Q: What does r2SCAN give for Sc4TaRh5 (P4/mmm)?
A: The mean Bader basin volume (Sc) is 10.1 Å³, the mean Bader basin volume (Ta) is 13.8 Å³ and the mean Bader basin volume (Rh) is 22.1 Å³.

Task: estimate the r2SCAN+rVV10 result for CeLi3Te3 (R-3).
Answer: electrons per atom (filled shells, Ce 5d) 1.8, electrons per atom (filled shells, Ce 4f) 1.2, band centre from the valence band top (filled shells, Ce 4f) -0.15 eV, electrons per atom (filled shells, Te 5s) 1.7, band centre from the valence band top (filled shells, Te 5s) -10.57 eV and electrons per atom (filled shells, Te 5p) 4.9

Task: estimate the r2SCAN+rVV10 result for CdCl6InTm (P-31c) (remark: 4f levels left out).
Answer: energy above hull 29 meV/atom and density 3.80 g/cm³

Task: estimate the r2SCAN result for Mo3Ti3V2 (Immm).
Answer: interband ε2 (3 eV) 18 and interband ε2 (5 eV) 13

Task: estimate the r2SCAN result for Al8BaCa3 (R3m).
Answer: colour CIELAB (L*) 80, colour CIELAB (a*) 4, colour CIELAB (b*) -2 and colour CIELAB (C*) 4

Task: estimate the r2SCAN result for In7Mg2 (P-31m).
Answer: mean Bader basin volume (Mg) 9.2 Å³ and mean Bader basin volume (In) 29.4 Å³

Task: estimate the r2SCAN result for Cu3La2Pd2 (C2/m).
Answer: absorption of a small sphere in water (400 to 700 nm) 19 μm²/μm³ and absorption of a small sphere in water (700 to 1350 nm) 5.1 μm²/μm³

Q: What does r2SCAN+rVV10 give for La4As2PTe (P2/m)?
A: The unscreened plasma energy of free electrons is 3.25 eV, the least unscreened plasma energy over polarisations is 3.17 eV, the lowest plasmon is 1.00 eV, the width of clear window above plasmon is 0.35 eV, the sunlight absorbed by an opaque piece is 67 % and the daylight through a 10 nm film is 49 %.